Computed values

HSE06 ΔSCF run on monoclinic ZrO2(001) film on an amorphous SiO2 substrate, mean line of the regular Zr atoms inside the monoclinic ZrO2 in a stack (remark: one small model of the interface) finished: difference of the Zr 3d binding energy from that of gaseous ZrF4 (the solid's counted from the valence band maximum of monoclinic ZrO2, and the gas's from the vacuum level) = -11.96 eV
DD-PBE0 on HSE06 geometries run on monoclinic hafnium oxide, fluorine substitutional on oxygen next to fluorine in an interstitial position (F_O–F_i), q = -1, S = 1/2, 3-fold coordinated O site with a mean Hf–O distance of 2.08 Å, approximate C1 symmetry finished: total spin-up minus spin-down population of the F atoms = 0.01 electrons, total spin-up minus spin-down population of the Hf atoms = 0.64 electrons, total spin-up minus spin-down population of the O atoms = 0.34 electrons
HSE06 on r2SCAN geometries run on amorphous InGaZnO4 of low density (5.24 g/cm³), O atom (bonded to 1 In, 1 Ga and 1 Zn; 2.85 Å from the defect) at an O vacancy holding one H (charge -1; as H on metal; the missing O was bonded to 2 In and 2 Zn; nearest metals Zn at 2.1 Å, In at 2.2 Å, In at 2.3 Å, Zn at 2.3 Å and Ga at 3.4 Å) (remark: such values missed their lab check; a learned potential made the glass; it may ionize in a larger cell; metals trap two of the electrons, and in HSE06 such forms are almost never as stable as charge +1) finished: ¹⁷O quadrupolar coupling constant C_Q = 5.88 MHz
r2SCAN+rVV10 run on BPSG with an atomic ratio B:P:Si = 3:2:14 (modeled as Si28B6P4O75), one HF molecule, most stable site in a single supercell, center 2.1 Å from the nearest unperturbed host atom, shortest guest–host distance d(H–O) = 1.39 Å (remark: not checked against measurements; the glass is a bond-switching model; for the intact gas, which may also react with the glass) finished: incorporation energy E_inc (free-gas reference, negative means bound) = -0.71 eV, zero-point energy correction to the solution energy = 0.07 eV
PBE0-D3(BJ)//ωB97X-D3(BJ) run on gaseous VO(NH2), name: amidooxovanadium (remark: not checked against measurements) finished: vertical ionization energy = 7.97 eV, IP_ad = 7.44 eV, E(neutral) − E(anion) with both at the neutral equilibrium geometry = 1.21 eV, adiabatic electron affinity (EA_a) = 1.30 eV, anion vertical electron detachment energy (VEDE) = 1.37 eV
DD-r2SCAN run on rocksalt magnesium oxide, magnesium divacancy (V_Mg–V_Mg), most favourable atomic arrangement for each defect charge (remark: the pair may not be bound; not checked against measurements) finished: transition level ε(2−/3−) measured from the VBM = 3.26 eV, pressure dependence of the (-2/-3) level above E_V, d(E_T − E_V)/dP = 23 meV/GPa, pressure coefficient of the depth of the (-2/-3) charge transition level below the conduction band edge = 42 meV/GPa
a collision-limit estimate on ωB97M-V//PBE0-D3(BJ) with Lindemann falloff run on gas-phase reaction cyclo[C(CH2CH3)CH2CH2CHCHCH] → cyclo[C(CH2)CH2CH2CHCHCH] + CH3 (remark: not checked against measurements) finished: log10 of the upper limit to the rate constant in s⁻¹ at 300 °C in 100 Pa of N2 = -7.4
LAK run on Ti3B4 (space group Immm, No. 71), r2SCAN-optimized geometry with lattice parameters a < b < c finished: mean Fermi velocity v_F = 4.96 ×10⁵ m/s